First-principles data

Nb8AsP7 [Cmm2] (+1.6% biaxial strain parallel to (010), zero out-of-plane strain) was studied in HSE12s, where its density of states N(E) averaged over approximately E_F ± 0.4 eV equals 0.153 states/eV per atom, its E(ε) − E(0) equals 11.30 meV atom⁻¹ and its avg. in-plane stress (+ = tension) equals 6.907 GPa.